Task: estimate the SevenNet-l3i5 (machine-learned potential) result for trigonal NiRhCo2 intermetallic (P3m1).
Answer: ΔEf 0.03 eV per atom

Task: estimate the r2SCAN+rVV10 result for monoclinic TaMo3S5Te3 (Pm) (-3.6% biaxial strain in the (001) plane).
Answer: density of states within about 0.4 eV of the Fermi energy 0.252 states/eV per atom

Q: What does mBJ give for monoclinic RbNaH2O2 (Pm)?
A: The me* is 0.66 m₀.

Task: estimate the GFN1-xTB (tight binding) result for Sn3PbGe4Si4 (Cm) (+0.5% uniaxial strain along [010]).
Answer: volume per atom 26.6 Å3/atom